Computed values

Within hybrid DFT (HSE06), V_N near the Si3N4/Al0.25Ga0.75N interface on the polar faces of Al0.25Ga0.75N (4.0 Å into the amorphous Si3N4 from interface 2, the N face, (000-1), of Al0.25Ga0.75N against Si3N4, at a site bonded to 3 Si) (remark: one site in one model; a metastable level; this method missed its lab check) is found to have a trap energy ET − Ev in Al0.25Ga0.75N band-edge reference, vertical transition +2 → +1 of 2.99 eV, a lattice relaxation energy following the vertical +2 → +1 transition of 1.54 eV, a trap energy ET − Ev in Al0.25Ga0.75N band-edge reference, vertical transition +1 → +2 of 0.33 eV, a lattice relaxation energy following the vertical +1 → +2 transition of 1.13 eV and a mass-weighted displacement ΔQ between charge states +2 and +1 of 3.3 amu^½ Å.